Compound	Space group	Case	Theory	Remark	Result
GaBaLiP2(110) surface	C2/m, monoclinic	d_slab = 7.6 Å	GAM	-	ionization potential 4.03 eV
Ba2SrTaO6	P21/c	Na substituting for Sr, 1 in 4	DFT-LDA	-	density of states within about 0.4 eV of the Fermi level 0.965 states/eV per atom
BaSi2	P6/mmm, hexagonal	Rb substituting for Ba, 1 of 12 replaced	PBEsol+SOC	-	density of states within about 0.4 eV of the Fermi level 0.529 states/eV per atom
ReYbBa2O6	Fm-3m, cubic	Cl substituting for O, 1 of 24 replaced	v2-sregTM	-	density of states within about 0.4 eV of the Fermi level 0.519 states/eV per atom
Pt2PdGe4	R-3m	(10-11) surface, 10.2 Å film	r2SCAN meta-GGA	-	density of states within about 0.2 eV of the Fermi level 0.417 states/eV per atom
BaMgPt2Al	I-4m2	Fe substituting for Pt, 1 in 10	GGA-PBEsol	-	density of states within about 0.4 eV of the Fermi level 0.532 states/eV per atom; spin polarisation near the Fermi level -13.50 %; net spin moment of the cell 2.101 μB; largest spin moment on one atom 2.236 μB
A15 RhNb3	-	Mo substituting for Nb, 1 of 24 replaced	BEEF-vdW	-	density of states within about 0.4 eV of the Fermi level 0.978 states/eV per atom
La2CaP(11-20) surface	R-3m, rhombohedral	d_slab = 4.0 Å	HSE06 hybrid DFT	-	density of states within about 0.2 eV of the Fermi level 0.988 states/eV per atom
SrN	C2/m, monoclinic	P substituting for N (6-fold site), 1 of 16 replaced	BEEF-vdW	doubtful: it includes the strain energy of another functional's geometry	substitution energy -0.36 eV
Zn7Cu4La3	C2/m, monoclinic	-	r2SCAN meta-GGA	-	lattice constant a 15.66 Å; lattice constant b 4.373 Å; lattice constant c 8.902 Å
V6MnCo	P4/mmm	Ga substituting for Co, 1 in 4	r2SCAN+rVV10	-	substitution energy 0.17 eV
IrBaP	P2_13, cubic	S substituting for P, 1 of 8 replaced	HSE06 hybrid DFT	-	substitution energy 0.04 eV
BaPdSn3	I4mm	neutral Pd interstitial, 25-atom cell	BEEF-vdW	-	density of states within about 0.4 eV of the Fermi level 0.339 states/eV per atom
Mg13Ag2	P-1	Pb substituting for Ag, 1 in 6	GGA-PBEsol	doubtful: it relaxed to a cell whose proportions differ from the given one's by over 8%	density of states within about 0.4 eV of the Fermi level 0.386 states/eV per atom
In5N4P	R3m, rhombohedral	-	r2SCAN+D4+SOC	-	volume 17.2 Å³/atom
Bi2HfSb	Cmc2_1, orthorhombic	-	PET-OMat-S (machine-learned potential)	-	transverse speed of sound in a polycrystal 1.611 km/s; elastic Debye temperature 178.5 K
RhAgTe4	P2/m	-	HSE06 hybrid DFT	-	density of states within about 0.2 eV of the Fermi level 0.255 states/eV per atom
Hf2ZrTiSe8	C2/m	Bi substituting for Hf, 1 in 8	HSE06+D3(BJ)	-	calculated widest gap near the Fermi level 0.787 eV; calculated gap between filled and empty levels 0.000 eV
YScAlIn3Te6	C2	-	GGA-PBEsol	-	volume 29.6 Å³/atom
Heusler SnPd2Sc	-	-	HSE06 hybrid DFT	doubtful: it includes the strain energy of another functional's geometry	formation energy -1.08 eV/atom
ScZnIn2	-	(001) film, about 7 Å thick ({0001} on the underlying hexagonal axes)	HSE06 hybrid DFT	-	work function 3.90 eV
ScCo4Sn2Ge4	I-42m	-	GGA-PBEsol	-	volume 15.7 Å³/atom
AlInS2	C2/m, monoclinic	N substituting for S (2-fold site), 1 of 16 replaced	PET-OMat-S (machine-learned potential)	-	substitution energy 1.47 eV
Zn4FeSc5(110) surface	P4/mmm, tetragonal	d_slab = 6.8 Å	GGA-PBEsol	-	calculated band gap 0.00 eV